DFT results

K3TaSe2Po2 (space group Fmm2), W substituting for Ta, 1 in 4 | DFT (PBEsol) (remark: doubtful: the cell isn't fully relaxed) | substitution energy E<sub>sub</sub> 2.2 eV
MgLa<sub>2</sub>Co<sub>2</sub> (space group P4/mbm), rhodium dopant on a cobalt site (RhCo), 1 in every 12 substituted | DFT (PBEsol) (remark: doubtful: the cells may be in different spin or electronic states, so their differences needn't come from the stated change) | substitution energy E<sub>sub</sub> -1.3 eV
MnCo2Sn (space group Fm-3m), Nb substituting for Sn, 1 in 8 | DFT (PBEsol) | substitution energy E<sub>sub</sub> -0.1 eV
tolovkite (IrSbS) (space group P213), Br substituting for S, 1 in 8 | AM05 (remark: doubtful: it includes the strain energy of another functional's geometry) | substitution energy E<sub>sub</sub> 2.1 eV
Zr<sub>3</sub>Ir<sub>2</sub>NiZn<sub>2</sub>Ga (space group Cm), hafnium dopant on a zirconium site (HfZr) (site 1 of 2), 1 in every 9 substituted | DFT (PBEsol) | substitution energy E<sub>sub</sub> 0.0 eV
In<sub>3</sub>Al<sub>3</sub>PAs<sub>5</sub> (space group P1), nitrogen dopant on a phosphorus site (NP), 1 in every 4 substituted | r2SCAN+rVV10 | substitution energy E<sub>sub</sub> 0.7 eV
La<sub>3</sub>CuSiSe<sub>7</sub> (space group P6<sub>3</sub>), bromine dopant on a selenium site (BrSe) (site 2 of 3), 1 in every 14 substituted | DFT (r2SCAN) | substitution energy E<sub>sub</sub> 1.0 eV
Ba<sub>4</sub>N<sub>2</sub>F (space group R-3m), arsenic dopant on a nitrogen site (AsN), 1 in every 8 substituted | vdW-DF3-opt2 (remark: doubtful: it includes the strain energy of another functional's geometry) | substitution energy E<sub>sub</sub> 0.2 eV
molybdenum triboride (space group R-3m), carbon dopant on a boron site (CB), 1 in every 24 substituted | DFT (r2SCAN) | substitution energy E<sub>sub</sub> 1.1 eV
Fr2AsCl5 (space group I4mm), S substituting for Cl (site 2 of 2), 1 in 20 | DFT (r2SCAN) | substitution energy E<sub>sub</sub> 2.4 eV
A15 Mo<sub>3</sub>Ir, indium dopant on an iridium site (InIr), 1 in every 8 substituted | hybrid DFT (HSE06) | substitution energy E<sub>sub</sub> 1.1 eV
USeO<sub>5</sub> (space group P2<sub>1</sub>/m), sulfur dopant on an oxygen site (SO) (site 1 of 3), 1 in every 20 substituted | HSE06+D3(BJ) (remark: doubtful: it includes the strain energy of another functional's geometry) | substitution energy E<sub>sub</sub> 2.5 eV
Cu<sub>4</sub>Zn<sub>3</sub> (space group R-3), cadmium dopant on a zinc site (CdZn), 1 in every 12 substituted | PET-OMat-S (machine-learned potential) | substitution energy E<sub>sub</sub> 0.5 eV
SnSbAs<sub>2</sub> (space group R3m), lead dopant on an antimony site (PbSb), 1 in every 7 substituted | r2SCAN+rVV10 | substitution energy E<sub>sub</sub> -0.2 eV
Al<sub>3</sub>PAsSb (space group P3m1), tellurium dopant on an antimony site (TeSb), at a (0001) biaxial strain of +2.4% (ordered structure's axes), site fraction 1/4 | DFT (PBEsol) (remark: doubtful) | substitution energy E<sub>sub</sub> 0.0 eV
RbLaTl2Br6 (space group R3), Cs substituting for Rb, 1 in 4 | hybrid DFT (HSE06) (remark: doubtful: it includes the strain energy of another functional's geometry) | substitution energy E<sub>sub</sub> -0.1 eV